First-principles data

Task: estimate the r2SCAN+D3(BJ)-ATM+SOC result for YBS3 (C2/m).
Answer: formation energy -1.42 eV/atom